Computed values

[MN15] Rb2CuAgHfTe4 (space group C222) (remark: doubtful: it includes the strain energy of another functional's geometry): mixing energy relative to Rb2Cu2HfTe4 and Rb2Ag2HfTe4 in the C222 structure = -0.498 meV per atom